Task: estimate the r2SCAN+rVV10 on r2SCAN geometries result for an extra Ni atom in amorphous Y2O3 (Fermi level at mid-gap) (remark: not checked against measurements; a learned potential made the glass).
Answer: most stable charge state 1 e

Q: What does PBEsol on r2SCAN geometries give for one Ti atom dissolved in the fluorosilicate dielectric (SiOF) with 7% F (electron chemical potential at midgap) (remark: not checked against measurements; the glass is a bond-switching model)?
A: The most stable charge state is 1 e.

Q: What does HSE06 on r2SCAN geometries give for an additional zinc atom in the amorphous Y2O3 matrix (electron chemical potential at midgap) (remark: not checked against measurements; a learned potential made the glass)?
A: The most stable charge state is 2 e.

Q: What does HSE06 on r2SCAN geometries give for interstitial Li at the Ga core of the 90° Shockley partial in GaAs in F-43m, #216 (Burgers vector 1/6⟨112⟩, line along ⟨110⟩, glide plane (111), core structure: glide set, with the double-period reconstruction, one defect per 16.0 Å of line) (remark: not checked against measurements)?
A: The most stable charge state (at the core, Fermi level at mid-gap) is 1 e and the most stable charge state (in the bulk, Fermi level at mid-gap) is 1 e.

Q: What does HSE06 on r2SCAN geometries give for the Cd vacancy at the Te core of the 30° Shockley partial in CdTe in F-43m (Burgers vector 1/6⟨112⟩, line along ⟨110⟩, glide plane (111), lowest core structure found, one defect per 18.5 Å of line) (remark: not checked against measurements)?
A: The most stable charge state (at the core, Fermi level 57% of the way up the gap) is 0.00 e, the most stable charge state (in the bulk, Fermi level 57% of the way up the gap) is -2 e and the transition level above the bulk valence band (0/-2, in the bulk) is 0.54 eV.

Q: What does HSE06 on r2SCAN geometries give for Cr on Si's site at the 90° Shockley partial in Si in Fd-3m, #227 (Burgers vector 1/6⟨112⟩, line along ⟨110⟩, glide plane (111), core structure: glide set, with the double-period reconstruction, one defect per 15.4 Å of line) (remark: not checked against measurements)?
A: The most stable charge state (at the core, Fermi level at mid-gap) is -1 e, the most stable charge state (in the bulk, Fermi level at mid-gap) is 0.00 e, the transition level above the bulk valence band (0/-1, at the core) is 0.31 eV and the transition level above the bulk valence band (0/-1, in the bulk) is 0.88 eV.

Task: estimate the DFT (r2SCAN) result for an additional tin atom in the amorphous HfO2 matrix (electron chemical potential at midgap) (remark: not checked against measurements; a learned potential made the glass).
Answer: most stable charge state 2 e

Q: What does HSE06 on r2SCAN geometries give for Ni on Si's site at the Si core of the Lomer edge dislocation in SiC in F-43m, #216 (Burgers vector 1/2⟨110⟩, line along ⟨110⟩, glide plane (001), core structure: 5/7 ring, one defect per 12.3 Å of line) (remark: not checked against measurements; the crystal between the cell's cores is strongly sheared)?
A: The most stable charge state (at the core, Fermi level at mid-gap) is 0.00 e, the most stable charge state (in the bulk, Fermi level at mid-gap) is -1 e, the transition level above the bulk valence band (+1/0, at the core) is 0.91 eV, the transition level above the bulk valence band (0/-1, at the core) is 1.25 eV, the transition level above the bulk valence band (-1/-2, at the core) is 1.81 eV and the transition level above the bulk valence band (+2/+1, in the bulk) is 0.06 eV.

Q: What does HSE06 on r2SCAN geometries give for B on C's site at the perfect 60° dislocation in C in Fd-3m, #227 (Burgers vector 1/2⟨110⟩, line along ⟨110⟩, glide plane (111), core structure: glide set, with a 5/7 ring and its core atoms paired along the line, one defect per 10.1 Å of line) (remark: not checked against measurements)?
A: The most stable charge state (at the core, Fermi level at mid-gap) is -1 e and the most stable charge state (in the bulk, Fermi level at mid-gap) is -1 e.

Q: What does PBEsol on r2SCAN geometries give for an extra Ag atom in organosilicate glass (SiCOH) with one methyl group to three Si (electron chemical potential at midgap) (remark: not checked against measurements; the glass is a bond-switching model)?
A: The most stable charge state is 1 e.

Q: What does PBEsol on r2SCAN geometries give for an extra In atom in hydrogenated amorphous silicon carbonitride (SiCN:H) with 21% H (Fermi level at mid-gap) (remark: not checked against measurements; the glass is a bond-switching model; the cell was lower at charge 0, which isn't counted; the guest binds to a flaw of the glass in some cells)?
A: The most stable charge state is 1 e.

Q: What does HSE06 on r2SCAN geometries give for an additional silver atom in the amorphous HfSiO4 matrix (electron chemical potential at midgap) (remark: not checked against measurements; a learned potential made the glass)?
A: The most stable charge state is 1 e.